compound	symmetry	theory	electronic DOS at the Fermi energy [per eV per atom]
Y3Pd4Zn4	Immm	r2SCAN meta-GGA	0.43